Computed values

Formula  Case  Functional  Remark  Adsorption energy prior to reaction, negative for binding [eV]  Reaction energy from separated reactants to separated products [eV]  ΔE_rxn from the separated reactants to the separated products, at the most favourable site found [eV]  Product-complex energy relative to the separated reactants (products adsorbed, not yet desorbed) [eV]  Energy required to desorb the gaseous product [eV]
α-cristobalite SiO2(101) terminated by 4.9 non-geminal single silanol groups per nm²  reaction O-H* + ReF6 → O-ReF5* + HF (first ligand exchange), lateral cell area of 1.63 nm²  RPBE//r2SCAN+rVV10  not checked against measurements  0.23  0.01  -0.07  0.69  -0.68